Calculated properties

With GGA-PBEsol, we obtain for MgCdZn4S4Se2 in C222 (remark: doubtful: it includes the strain energy of another functional's geometry) a mixing energy relative to MgZn₂S₂Se and CdZn₂S₂Se in the I4̄m2 structure of -0.454 meV/atom.